DFT results

interstitial H near the interface of Al2O3 on GaN(0001) (4.6 Å into the amorphous Al2O3 from interface 2, the N face, (000-1), of GaN against Al2O3, bonded to 1 O at charge +1, bonded to 1 Al at charge -1, Fermi level at the VBM of GaN, against H2 molecules) was studied in DFT (r2SCAN) (remark: one site in one model; not checked against measurements), where its formation energy of the 0 charge state equals 2.33 eV and its formation energy of the -1 charge state equals 2.94 eV.

Within r2SCAN+rVV10, tetrakis(dimethylamido)molybdenum adsorbed on a full inhibitor layer of (dimethylamino)trimethylsilane (bound by SiMe3(NMe2) + H* → SiC3H9* + C2H7N; 2.8 per nm²), less one molecule per cell, on amorphous SiO2 with 4.1 OH per nm² (1.45 nm² cell) (remark: not checked against measurements; one patch of a glass that a learned potential made; the slab has a lower form) is found to have a molecular adsorption energy (negative if bound) of -0.70 eV.

the gas-phase reaction Si(OtBu)4 + H2S → Si(OtBu)3(SH) + tBuOH was studied in r2SCAN-D4//ωB97M-V (remark: not checked against measurements; the barrier from the reactants' complex may be much higher), where its ΔH^‡ at 298 K for one step, referenced to isolated reactants equals 161.8 kJ mol⁻¹.

decomposition of surface-bound Ir(cyclo-C(CHCH3)CHCHCHCH) to adsorbed Ir and adsorbed cyclo-C(CHCH3)CHCHCHCH on iridium (211) was studied in harmonic transition-state theory on r2SCAN+rVV10//rev-vdW-DF2 (remark: the same calculation in rev-vdW-DF2 missed its lab check on barriers; the saddle has no imaginary mode on a rigid slab), where its log₁₀ of the forward rate constant kf (s⁻¹) at 200 °C equals 1.8, its log₁₀ of the forward rate constant kf (s⁻¹) at 300 °C equals 3.8, its log₁₀ of the forward rate constant kf (s⁻¹) at 400 °C equals 5.1 and its log10 of the reverse rate coefficient in s⁻¹ per surface site at 300 °C, for unit coverages of the reacting species equals 7.1.

Within r2SCAN+rVV10, initially bare cubic TaN(100), after replacing 7.8 N per nm² by O (0.77 nm² cell) (remark: a rebuilt layer, which a real surface needn't reach; from a provisional projection; the starting surface has a lower form) is found to have a mean ICOHP per O-Ta bond, added O with 2 Ta neighbors of -6.98 eV and a mean ICOBI per O–Ta bond, added O with 2 Ta neighbors of 0.89.

SiH3N(CH3)2 adsorbed on the Co/Si-terminated CoSi(100) surface was studied in RPBE//rev-vdW-DF2 (remark: the same calculation in rev-vdW-DF2 missed its lab check on binding energies; some starts fell apart, so it may be short-lived), where its adsorption free energy in the harmonic approximation at 200 °C and 10 Pa equals 0.61 eV, its adsorption free energy in the harmonic approximation at 300 °C and 10 Pa equals 0.90 eV and its adsorption free energy in the harmonic approximation at 400 °C and 10 Pa equals 1.18 eV.

the transition state for gas-phase ligand exchange between Ni(CH2CHCH2)2 and Si2H6 to give NiH(CH2CHCH2) and CH2CHCH2SiH2SiH3 (reaction path with spin multiplicity 1) was studied in ωB97X-D3(BJ), where its d(Ni–C) of the breaking bond equals 2.08 Å, its MBO of the breaking Ni–C bond equals 1.01, its d(Si–H) of the breaking bond equals 2.13 Å, its MBO of the breaking Si–H bond equals 0.18, its length of the forming Ni–H bond equals 1.47 Å and its forming-bond Ni-H Mayer BO equals 0.66.

the surface reaction SiH3OC(CH3)(CHC(CH3)(O))(ads) → SiH2OC(CH3)(CHC(CH3)(O))(ads) + H(ads) on MnP-type RhSi(011) with Si termination (lattice parameters b < a < c) was studied in RPBE//rev-vdW-DF2 (remark: not checked against measurements; a lower, chelated state may have been missed), where its ΔE_rxn (species adsorbed separately) equals -1.45 eV.

the surface reaction NH2(ads) + O(ads) → NH(ads) + OH(ads) on Mo(110) was studied in RPBE//rev-vdW-DF2, where its energy barrier measured from the isolated adsorbed reactants equals 1.13 eV.

GaN in the flat-layer P6_3/mmc-type hexagonal structure (planarity imposed), with Mg on 12.5% and Zr on 12.5% of cation sites (relaxed lattice parameters and positions (zero stress), one Ga36Mg6Zr6N48 SQS, no configurational averaging) was studied in HSE06 on r2SCAN+rVV10 geometries (remark: not checked against measurements), where its ΔEv relative to wurtzite (anion alignment) equals 0.44 eV and its conduction-band offset relative to the wurtzite phase, aligned at the anions equals 0.07 eV.

rutile TiO2 with 2 Al for Ti and 1 O vacancy in 8 formula units (lowest arrangement found, (001) film at 0% biaxial strain, space group Cm) was studied in r2SCAN+rVV10 (remark: not checked against measurements), where its average bond length dav of Al equals 1.873 Å, its length of the shortest bond to any aluminum atom equals 1.781 Å, its Al effective coordination number equals 5.4, its maximum displacement of aluminum atoms from their ideal sites equals 0.29 Å, its average bond length dav of Ti equals 1.927 Å and its length of the shortest bond to any titanium atom equals 1.750 Å.

Within DFT (r2SCAN), an O atom (bonded to 1 In, 1 Ga and 2 Zn; 3.06 Å from the defect) at an O vacancy (charge 0; the missing O was bonded to 1 Ga and 2 Zn; nearest metals Ga at 1.5 Å, Zn at 1.5 Å, Zn at 2.2 Å, Ga at 3.2 Å and Ga at 3.6 Å) in amorphous InGaZnO4 (a-InGaZnO4) (remark: such values missed their lab check; a learned potential made the glass) is found to have a ¹⁷O quadrupole coupling C_Q (eQV_zz/h) of -2.71 MHz and an asymmetry parameter η of the electric field gradient tensor of 0.56.